DFT results

amorphous SiO2 with 4.1 OH per nm², TiCl4 adsorbed on a full inhibitor layer of bis(dimethylamino)dimethylsilane (bound by SiMe2(NMe2)2 + H* → SiC4H12N* + C2H7N; 2.1 per nm²), less one molecule per cell,, 1.45 nm² cell / transition-state theory on r2SCAN+rVV10 (remark: not checked against measurements; one patch of a glass that a learned potential made; the reference layer relaxed to a lower form; the slab has a lower form; with estimated vibrations) / Arrhenius desorption activation energy of the intact molecule at 250 °C 0.57 eV / log10 of the desorption prefactor of the molecularly adsorbed species in s⁻¹ at 250 °C 17.0 / log10(k_des/s⁻¹) for molecular desorption at 150 °C 10.2 / log10(k_des/s⁻¹) for molecular desorption at 250 °C 11.5 / log10(k_des/s⁻¹) for molecular desorption at 350 °C 12.4